Simulation summary

| compound | symmetry | system | measured | theory | result |
|---|---|---|---|---|---|
| SrCaO2 | P4/mmm | F substituting for O (next to 2 Ca and 4 Sr), 1 in 16 | - | r²SCAN | lattice parameter along the a axis 3.529 angstrom; lattice parameter c 5.008 angstrom; average nearest-neighbor distance at the 6-coordinate dopant site 2.580 angstrom; relative change in volume per atom 0.031 % |
| Ba2Au2SnAs | P-6m2 | - | - | r²SCAN | lattice parameter along the a axis 4.640 angstrom; lattice parameter c 9.619 angstrom |
| FeRh4PtGa2 | P4/mmm | - | - | GGA-PBEsol | lattice parameter along the a axis 3.935 angstrom; lattice parameter c 7.006 angstrom; mass per unit volume 12.27 g cm⁻³; avg. NN distance r_NN 2.605 angstrom; mean Pt–neighbor distance (12 nearest neighbors) 2.725 angstrom |
| rock-salt gallium nitride | - | ruthenium on the gallium site, 1 out of 16 | - | r²SCAN | lattice parameter along the a axis 4.226 angstrom; average nearest-neighbor distance at the 6-coordinate dopant site 2.138 angstrom; relative change in volume per atom 0.646 % |
| ScPd7P2 | I4/mmm | platinum on the palladium site (10-fold site), 1 out of 35 | - | r²SCAN | lattice parameter along the a axis 3.969 angstrom; lattice parameter c 19.52 angstrom; average nearest-neighbor distance at the 10-coordinate dopant site 2.679 angstrom; relative change in volume per atom 0.017 % |
| 4H-niobium diselenide | P-6m2 | - | a = 3.44, c = 25.24 Å (4Ha) | r2SCAN+D3(BJ) | lattice parameter along the a axis 3.462 angstrom; lattice parameter c 25.32 angstrom |
| SrV2O5 | Pmmn | - | - | r²SCAN | lattice parameter along the a axis 3.706 angstrom; unit-cell parameter b 11.20 angstrom; lattice parameter c 5.124 angstrom |
| Mg2Zn3Al2 | - | film with its surfaces parallel to the (010) planes, thickness: approx. 10 Å, indexing: ordered cell | - | GGA-PBEsol | lattice parameter along the a axis 6.310 angstrom; unit-cell parameter b 9.149 angstrom; avg. NN distance r_NN 2.752 angstrom; separation of the outermost nuclei along the surface normal 8.719 angstrom |
| Ga2AlN3 | C2221 | - | - | r²SCAN | lattice parameter along the a axis 4.452 angstrom; unit-cell parameter b 13.36 angstrom; lattice parameter c 4.457 angstrom; mass per unit volume 5.221 g cm⁻³; avg. NN distance r_NN 1.908 angstrom; closest atom–atom distance 1.888 angstrom |
| Co2NiCu2 | R-3m | - | - | r²SCAN | lattice parameter along the a axis 2.476 angstrom; lattice parameter c 31.10 angstrom; mass per unit volume 9.161 g cm⁻³; avg. NN distance r_NN 2.476 angstrom; closest atom–atom distance 2.476 angstrom |
| MgPt5Ga | P4/mmm | indium on the gallium site, 1 out of 4 | - | r²SCAN | lattice parameter along the a axis 3.908 angstrom; lattice parameter c 7.451 angstrom; average nearest-neighbor distance at the 8-coordinate dopant site 2.671 angstrom; relative change in volume per atom 2.219 % |
| USiS | P4/nmm | niobium on the uranium site, 1 out of 8 | - | GGA-PBEsol | lattice parameter along the a axis 3.673 angstrom; lattice parameter c 7.879 angstrom; average nearest-neighbor distance at the 9-coordinate dopant site 2.698 angstrom; relative change in volume per atom -1.501 % |